Calculated properties

Mg4GeSiO8 (space group P3m1) | GGA-PBEsol | incompressibility 118 GPa